Calculated properties

PBEsol+SOC gives Sb substituting for Ca in CaMnF6 (space group Fm-3m) (1 in 4) a total magnetization of the cell of 15.01 μ_B, a max. atomic spin moment ms of 3.612 μ_B and a highest atom-resolved orbital moment mL in absolute value of 0.031 μ_B. DFT-LDA predicts that chlorine-site fluorine in a sheet of OsO2Cl2 (site fraction 1/8) (remark: doubtful) has a total magnetization of the cell of 0.001 μ_B and a max. atomic spin moment ms of 0.002 μ_B. DFT-LDA gives chlorine-site selenium in Ag2ZnCl4 (space group I-4) (12.5% Se doping) a total magnetization of the cell of 1 μ_B. GGA-PBEsol predicts that oxygen-site fluorine in Rb2PdO2 (space group Immm) (site fraction 1/14) has a total magnetization of the cell of 1 μ_B and a max. atomic spin moment ms of 0.472 μ_B. r²SCAN gives oxygen-site nitrogen (6-fold site) in actinium(III) oxide (space group P-3m1) (site fraction 1/27) a total magnetization of the cell of 1 μ_B. GGA-PBEsol gives Ga substituting for Mg (site 1 of 2) in high-pressure clinoenstatite (MgSiO3) (space group C2/c) (1 in 12) (remark: doubtful: the moment doesn't fit the electron count, so bands are partly filled on this k-mesh) a total magnetization of the cell of 0.889 μ_B and a max. atomic spin moment ms of 0.235 μ_B. r²SCAN predicts that silicon-site gallium in scheelite-type zirconium orthosilicate (site fraction 1/10) has a total magnetization of the cell of 1 μ_B and a max. atomic spin moment ms of 0.076 μ_B. r²SCAN predicts that Pd substituting for V (site 2 of 4) in SrV4O10 (space group P-1) (1 in 8) has a total magnetization of the cell of 3 μ_B and a max. atomic spin moment ms of 0.635 μ_B. DFT-LDA predicts that a neutral carbon-site vacancy in Y2CI2 (space group R-3m) (35-site supercell) (remark: doubtful) has a total magnetization of the cell of 0.000 μ_B. r2SCAN+D3(BJ) gives Ta substituting for Cu in chalcopyrite CuAlSe2 (space group I-42d) (1 in 8) a total magnetization of the cell of 3.926 μ_B and a max. atomic spin moment ms of 1.778 μ_B. r2SCAN-L predicts that germanium-site rhodium in Ge2N2O (space group Cm) (site fraction 1/12) has a total magnetization of the cell of 0.999 μ_B and a max. atomic spin moment ms of 0.529 μ_B. GGA-PBEsol predicts that a neutral chlorine-site vacancy in MgMnBi2S4Cl2 (space group C2/m) (30-site supercell) (remark: not the ground state) has a total magnetization of the cell of 14.05 μ_B and a max. atomic spin moment ms of 4.136 μ_B.